Simulation summary

| Formula | Space group | System | Method | Mean density of states in a window of roughly ±0.2 eV centred on EF [states/eV per atom] |
|---|---|---|---|---|
| CaNbO3 | Pnma | (001) surface, 5.5 Å film | PBEsol | 0.412 |